MgSiO3 (space group C2/m), (100) surface, 5.2 Å film | rigid-ion Morse (force field) | surface energy 1.17 J/m²
orthorhombic W2Mo (space group Fmmm) | DFT (PBEsol) | volume 15.6 Å³ per atom
Si3GeO8 (space group P3m1) | MACE-MPA-0+D3(BJ) (machine-learned potential) (remark: doubtful: the cell and its end members may not have kept one structure) | energy of mixing from SiO2 and GeO2 in the P63/mmc structure 10.00 meV/atom
orthorhombic ordered Sn0.5Si0.25Ge0.25O2 (space group Immm) | HSE06 hybrid DFT | calculated band gap 2.92 eV
θ-Al2Cu (space group I4/mcm), neutral aluminum monovacancy (V_Al), supercell size: 24 atoms, chemical potential limit: Al-rich | r2SCAN meta-GGA | formation energy 1.37 eV
trigonal HfNb2CN2 (10-10) (space group P-3m1), 10.9-Å-thick slab | vdW-DF-C09 | work function 3.89 eV
palladium, (10-10) thin film, approx. thickness 14 Å, Ag instead of the outermost Pd | DFT (PBE) | mean distance to the nearest neighbour 2.766 Å | height between the outermost atoms 12.99 Å | distance from a replaced site to the nearest atom of the rest of the film 2.844 Å
rhombohedral yttrium scandate (space group R3c) | DFT (PBEsol) | calculated smallest direct gap 4.548 eV